Calculated properties

formula; system; method; d_avg of the bonds involved in the stretching mode [angstrom]
α-cristobalite SiO2(101) with 4.9 single silanols per nm²; "band of the O-H stretch of OH bonded to Hf (the 3rd highest in wavenumber of 3 such; one mode per cell) at the reacting site before the step Hf-O-H* + Ti(OMe)4 → Hf-O-Ti(OMe)3* + MeOH (earlier: HfCl4 binds at O-H and loses Cl as HCl, then H2O replaces the grafted group's Cl with OH, releasing HCl (three times)), 1.6 nm² cell"; rev-vdW-DF2; 0.973